Simulation summary

According to r2SCAN+rVV10 on rescaled rev-vdW-DF2 geometries, Mo in place of one Si atom 3.1 Å below the Si-terminated PtSi(011) surface (axes b < a < c, Mo relaxes off the site) (remark: the same calculation in rev-vdW-DF2 missed its lab check on pure metals; a host atom moved far off its site) has a reaction energy ΔE for host + Mo(s) → Mo-substituted host + Si(s) of 2.59 eV and a segregation energy ΔE_seg referenced to a like site 5.1 Å beneath the surface (negative values favour this site) of -0.74 eV.
According to RPBE on rescaled rev-vdW-DF2 geometries, B_Ta in TaSi₂(101̄2) (Si-terminated, site depth 4.2 Å) (relaxed B position: off-site) (remark: the same calculation in rev-vdW-DF2 missed its lab check on pure metals; metastable, as the impurity lies lower away from the site) has an energy change on replacing one tantalum atom with boron drawn from gaseous BH₃ less 3/2 H₂, the removed atom going to solid tantalum of 3.84 eV.
At the BEEF-vdW on rescaled rev-vdW-DF2 geometries level, tungsten replacing one host atom in the outermost plane of the copper (110) surface (remark: the same calculation in rev-vdW-DF2 missed its lab check on pure metals; magnetic, but relaxed without spin) shows a reaction energy ΔE for host + W(s) → W-substituted host + Cu(s) of 3.65 eV and a segregation energy ΔE_seg referenced to a like site 3.7 Å beneath the surface (negative values favour this site) of 1.49 eV.
According to BEEF-vdW on rescaled rev-vdW-DF2 geometries, Si-terminated IrSi(011) with one Si atom in the surface plane replaced by Ge (c > a > b cell setting) (remark: the same calculation in rev-vdW-DF2 missed its lab check on pure metals) has a reaction energy ΔE for host + Ge(s) → Ge-substituted host + Si(s) of 0.25 eV and a segregation energy ΔE_seg referenced to a like site 4.5 Å beneath the surface (negative values favour this site) of -0.65 eV.
According to rev-vdW-DF2, Pt in place of one Rh atom 1.8 Å below the Rh(100) surface (remark: this method missed its lab check on pure metals) has a reaction energy ΔE for host + Pt(s) → Pt-substituted host + Rh(s) of 0.01 eV and a segregation energy ΔE_seg referenced to a like site 3.7 Å beneath the surface (negative values favour this site) of 0.07 eV.
According to r2SCAN+rVV10 on rescaled rev-vdW-DF2 geometries, a substitutional In atom in the topmost atomic layer of the stepped Mo(321) surface (remark: the same calculation in rev-vdW-DF2 missed its lab check on pure metals) has an energy change on replacing one molybdenum atom with indium drawn from gaseous InH₃ less 3/2 H₂, the removed atom going to solid molybdenum of -3.57 eV and a segregation energy ΔE_seg referenced to a like site 4.0 Å beneath the surface (negative values favour this site) of -2.41 eV.
According to rev-vdW-DF2, Ga_Mo in Mo₃Si(110) (Si-terminated, site depth 4.1 Å) (remark: this method missed its lab check on pure metals) has an energy change on replacing one molybdenum atom with gallium drawn from gaseous GaH₃ less 3/2 H₂, the removed atom going to solid molybdenum of 0.00 eV.
At the DFT (r2SCAN) level, Al on Ti's site in amorphous TiB2 (mean over sites) (remark: not checked against measurements; a learned potential made the glass) shows a substitutional formation energy referenced to bulk Al and bulk Ti of 2.01 eV.